DFT results

1. GaP in F-43m, Li_i at the Ga-terminated core of the 90° Shockley partial, Burgers vector 1/6⟨112⟩, line along ⟨110⟩, glide plane (111), core structure: glide set, with the double-period reconstruction, one defect per 15.4 Å of line: dielectric-dependent r²SCAN hybrid on r²SCAN geometries (remark: the same calculation in r2SCAN missed its lab check in Si; includes the potential of a charged line, which depends on the cell) defect–dislocation binding energy for q = +1, positive for attraction 0.71 eV